| compound | case | functional | remark | result |
|---|---|---|---|---|
| amorphous indium gallium oxide with an atomic In:Ga ratio of 2:1 | O atom (bonded to 3 In; to 4 In without the defect; 3.63 Å from the defect) at an O vacancy (charge +2; the missing O was bonded to 2 In and 2 Ga; nearest metals Ga at 2.3 Å, Ga at 2.3 Å, In at 2.4 Å, In at 2.4 Å and In at 3.6 Å) | r2SCAN meta-GGA | such values missed their lab check; a learned potential made the glass | quadrupole coupling C_Q of ¹⁷O 3.96 MHz; field-gradient asymmetry η 0.10 |
| amorphous gallium zinc oxide with an atomic Ga:Zn ratio of 1:5 | O atom (bonded to 4 Zn at 1.96 to 2.06 Å), quenched structure 7, no defects | LAK on r²SCAN geometries | such values missed their lab check; a learned potential made the glass | quadrupole coupling C_Q of ¹⁷O 3.35 MHz |